Simulation summary

reaction Ti(CH3C(CH3)O)* → Ti* + CH3C(CH3)O* on Si/Ti-terminated C54-TiSi2(131) (axes a < b < c) by rev-vdW-DF2 (remark: this method missed its lab check) => forward activation barrier from the adsorbed reactant 1.31 eV
Zn/Zr co-doped rocksalt Al0.75Sc0.25N with 8.33% Zn and 8.33% Zr on the cation sites, zero stress, one Al28Sc12Zr4Zn4N48 special quasirandom structure (SQS) by r2SCAN (remark: the same calculation in r2SCAN+rVV10 missed its lab check) => total energy relative to the wurtzite structure 156.2 meV per formula unit
reaction Al(N(CH3)2)3* → Al(N(CH3)2)2* + N(CH3)2* on Al-terminated RuAl(100) precovered with 3.1 N(CH3)2 per nm², lateral cell area: 1.61 nm² by rev-vdW-DF2 (remark: this method missed its lab check on clean surfaces' barriers; the layer rearranges into a higher form than its reference, and a lower one may exist; the search may have missed a lower arrangement of the layer) => forward activation barrier from the adsorbed reactant 0.84 eV, ΔETS relative to the clean surface (gas-phase reference for both) 0.70 eV
N(CH3)3 adsorbed on Al/Cu-terminated θ-CuAl2(101) by RPBE//rev-vdW-DF2 (remark: the same calculation in rev-vdW-DF2 missed its lab check) => surface binding energy of the adsorbate, Eb (negative if bound) -0.23 eV, ΔEf (vs. CH4(g), NH3(g), H2(g)) 2.94 eV
bare Rh(111), adsorbed product of the step ZnEt* → Zn* + Et* (earlier: ZnEt2 dissociates at its bond to Et), coverage 1.01 per nm² by r2SCAN on r2SCAN+rVV10 geometries (remark: the product may have lower forms) => work function Φ of the adsorbate/substrate system 4.31 eV
TiSi (Pnma), Zn_i defect by optB86b-vdW on r2SCAN geometries (remark: not checked against measurements) => dissolution energy of Zn, referenced to bulk Zn 3.65 eV
bilayer of PtSSe (Se-Pt-S from the bottom) on PtSSe (S-Pt-Se from the bottom) with its upper layer shifted 1/6 of the cell's long diagonal from AbC CaB stacking, bottom-up stacking notation with anions in capitals, the AbC AbC registry lies at 1/3 by r2SCAN+rVV10 (remark: not checked against measurements) => total energy referenced to the AbC AbC stacking order 50.02 meV per unit cell, d_int (distance between the layers' facing atomic planes) 3.570 Å
H:Si0.5Ge0.5(100)-(2×1) with both atoms of every dimer singly H-terminated, In atom (in C2H6In; bonded to 2 C, and to Si of the surface) of the adsorbed product of the step Si-H* + InMe3 → Si-InMe2* + CH4, adsorbed at an areal density of 0.82/nm² by r2SCAN ΔSCF on r2SCAN+rVV10 geometries (remark: its lab check passed, but had no case like this; one random arrangement of the alloy; its calibration, in a metal, may not carry over; the product may have lower forms) => In 3d5/2 BE (vs. E_vac of the adsorbate-free surface, one-point calibration to experiment) 449.15 eV
the gas-phase abstraction Cu(P(CH3)3)(acac) + OH → Cu(P(CH2)(CH3)2)(acac) + H2O, acac: acetylacetonate by ωB97M-V//ωB97X-D3(BJ) => Eckart tunnelling factor κ at 100 °C for the highest TS 1, Eckart tunnelling factor κ at 200 °C for the highest TS 1, Eckart tunnelling factor κ at 300 °C for the highest TS 1, Eckart tunnelling factor κ at 400 °C for the highest TS 1
AlN, Li_Al-Ge_Al complex, charge 0, spin 1/2, about Cs symmetry, nucleus: Ge with 4 N at 1.82 to 1.89 Å, part of the defect, 4.93 Å from the atom with the most spin by DD-PBE0 on HSE06 geometries => germanium-73 quadrupole coupling constant (QCC) 22.0 MHz, Voronoi spin population of the atom 0.001 electrons
Ta(CH3O)2(NH2)* decomposition to Ta(CH3O)(NH2)* and CH3O* over the N-terminated (10-11) facet of epsilon-TaN by RPBE//rev-vdW-DF2 (remark: this method puts whole depositions too far uphill) => reaction energy E_rxn, non-interacting separate adsorbates -0.42 eV
atomic H on CH2CHCH2-precovered (3.2 nm⁻²) Al/Ni-terminated NiAl(110), lateral cell area: 0.94 nm² by rev-vdW-DF2 (remark: the layer rearranges into a lower form than its reference) => shortest H-Ni distance (adsorbate H, surface Ni) 1.68 Å, shortest H-Al distance (adsorbate H, surface Al) 1.98 Å